With DFT (PBEsol), we obtain for the C4NbSi2W(11-20) surface (space group P3m1) (film thickness 6.3 Å) a work function of 4.30 eV.
Calculations on F substituting for O in BaSr3Sb2O (space group I4mm) (1 in 5) with DFT (PBEsol) yield a substitution energy of 0.23 eV.
Calculations on a Zr-on-Sn substitution (Zr_Sn) in O4Sn2Ti (space group P42/mbc) (1 in every 8 substituted) with MS-B86bl yield a net spin moment of the cell of 2 μB and a largest spin moment on one atom of 0.455 μB.
With r2SCAN+SOC, we obtain for the Al4IrRh(010) surface (space group C2/m) (film thickness 3.6 Å) (remark: doubtful) a density of states within about 0.2 eV of the Fermi level of 0.351 states/eV per atom.
With HISS, we obtain for the EuGe3Pd(100) surface (space group I4mm) (film thickness 4.4 Å) a density of states within about 0.2 eV of the Fermi level of 0.238 states/eV per atom, a spin polarisation near the Fermi level of 29.67 % and a largest spin moment on one atom of 7.000 μB.
With DFT (r2SCAN), we obtain for a Ga-on-Sb substitution (Ga_Sb) in SbTi3 (space group Pm-3n) (25% Ga substitution) a lattice constant a of 5.180 Å, a mean distance from the doped site to its 12 nearest neighbours of 2.808 Å and a change in volume per atom of -1.571 %.
Calculations on a Bi-on-Pt substitution (Bi_Pt) in PtS3Se5Sn3 (space group P3m1) (1 in every 4 substituted) with hybrid DFT (HSE06) (remark: doubtful) yield a theoretical widest gap near the Fermi level of 0.361 eV, a net spin moment of the cell of 0.500 μB and a largest spin moment on one atom of 0.061 μB.
With hybrid DFT (HSE06), we obtain for the AlLaPt4Zn2(10-10) surface (space group R-3m) (film thickness 6.2 Å) a theoretical band gap of 0.00 eV.
Calculations on neutral interstitial H (H_i) in In2MgZr9 (space group P4/mmm) (supercell size: 24 atoms) with DFT (r2SCAN) yield a largest shift of a host atom of 0.018 Å.
Calculations on CGaHf3 (space group Cmcm) with hybrid DFT (HSE06) yield a density of states within about 0.4 eV of the Fermi level of 0.406 states/eV per atom.
With GFN1-xTB (tight binding), we obtain for an As-on-Se substitution (As_Se) (site 2 of 2) in S8Se2TaW4 (space group P1) (1 in every 4 substituted) (remark: doubtful: the average over energy may be far from the value at the Fermi level itself, and can even change the other way) a density of states within about 0.4 eV of the Fermi level of 0.365 states/eV per atom.
Calculations on a neutral Hf vacancy in HfVCo4 (space group F-43m) (24-atom cell) with MS-PBEl yield a density of states within about 0.4 eV of the Fermi level of 1.016 states/eV per atom, a spin polarisation near the Fermi level of -5.40 % and a largest spin moment on one atom of 1.469 μB.
Calculations on the ordered In0.5Ga1.5NSb(010) surface (space group Cm) (film thickness 5.7 Å) with hybrid DFT (HSE06) (remark: doubtful: it includes the strain energy of another functional's geometry) yield a surface energy of 0.40 J/m2.
With SOGGA11, we obtain for a neutral Ge antisite on the Rh site (Ge_Rh) in GeRhY (space group Pnma) (supercell size: 24 atoms) a density of states within about 0.4 eV of the Fermi level of 0.537 states/eV per atom.
Calculations on a neutral Te vacancy defect (Vac_Te) (site 2 of 3) in Pb3SeTe2 (space group P-1) (pure-element reservoirs, 24-atom supercell) with PET-OMAD-S (machine-learned potential) yield a defect formation energy of 2.09 eV.
Calculations on a neutral O vacancy defect (Vac_O) in Cd2ORb2Se2 (space group C2/m) (pure-element reservoirs, 28-atom supercell) with MACE-MPA-0 (machine-learned potential) yield a defect formation energy of 2.89 eV.
Calculations on a Ge-on-Al substitution (Ge_Al) (9-fold site) in Al6IrLa (space group P4/mmm) (1 in every 24 substituted) with r2SCAN+SOC yield a density of states within about 0.4 eV of the Fermi level of 0.309 states/eV per atom.
Calculations on the IrLaMgSi2(100) surface (space group I-4m2) (film thickness 8.2 Å) with DFT (r2SCAN) yield a surface energy of 1.43 J/m2.
Calculations on CuNbSn (space group Pnma) with DFT (PBEsol) (remark: without LO-TO splitting) yield a top optical phonon of 272 cm-1.
With r2SCAN+D3(BJ), we obtain for a neutral Zn vacancy defect (Vac_Zn) in CdGeO4Zn (space group Cmcm) (pure-element reservoirs, 28-atom supercell) a defect formation energy of 6.60 eV.
With r2SCAN+rVV10, we obtain for a neutral Ni vacancy defect (Vac_Ni) (next to 1 Ge and 11 Ni) in GeNi8 (space group I4/mmm) (Ge-rich case, periodic cell with 27 atoms) (remark: doubtful: it includes the strain energy of another functional's geometry) a defect formation energy of 1.67 eV.
Calculations on the (001) surface of K4InBr5 (space group I4/m) (6.5 Å film) with HISS yield an electron affinity of 1.07 eV.
With MGGAC, we obtain for a neutral Se antisite on the Ag site (Se_Ag) (next to 3 Ag, 3 Se and 1 Te) in Ag2SeSrTe (space group P3m1) (supercell size: 30 atoms) (remark: doubtful) a net spin moment of the cell of 0.156 μB and a largest spin moment on one atom of 0.027 μB.
With DFT (r2SCAN), we obtain for FeRh2Sn (space group I4/mmm) a volume of 14.9 Å³/atom.
With DFT (r2SCAN), we obtain for the orthorhombic FeLuO3(001) surface (space group Pnma) (film thickness 10.1 Å) a surface energy of 1.41 J/m2.
Calculations on the (10-10) surface of D019 WIr3 (space group P63/mmc) (9.5 Å film) with DFT (PBEsol) yield a work function of 5.15 eV.
With MS-B86bl, we obtain for the GeMnPt(11-20) surface (space group P-6m2) (film thickness 8.5 Å) a net moment of 1.34 μB/atom.
With hybrid DFT (HSE06), we obtain for the KPZn(11-20) surface (space group P-6m2) (film thickness 10.1 Å) a theoretical band gap of 1.70 eV.
Calculations on the (001) surface of NaSO4 (space group P-1) (5.8 Å film) with SOGGA (remark: doubtful: it includes the strain energy of another functional's geometry) yield a surface energy of 0.21 J/m2.
Calculations on I6Se2Sr6Te (space group C2/m) with rMS-RPBEl (remark: doubtful: it includes the strain energy of another functional's geometry) yield an energy of mixing from Sr2TeI2 and Sr2SeI2 in the R-3m structure of 4.193 meV/atom.
With r2SCAN+rVV10, we obtain for a Ga-on-Fe substitution (Ga_Fe) in fct iron platinum (1 in every 16 substituted) a density of states within about 0.4 eV of the Fermi level of 0.582 states/eV per atom, a spin polarisation near the Fermi level of -54.41 % and a largest spin moment on one atom of 3.328 μB.
Calculations on the Ba2CaIn2Sb4(010) surface (space group C2/m) (film thickness 5.1 Å) with DFT (PBEsol) yield a theoretical band gap of 0.00 eV.